{"compound": "silicon monosulfide", "space_group": "No. 36", "system": "+2.25% [100] uniaxial strain", "method": "HSE06+D3(BJ)", "remark": "doubtful: the cells may differ in a second way, such as a distortion that only some of them made, so their differences needn't come from the stated change", "calculated electronic band gap [eV]": 0.6}
{"compound": "Cl7InSe", "space_group": "No. 1", "method": "SG4", "calculated electronic band gap [eV]": 2.9}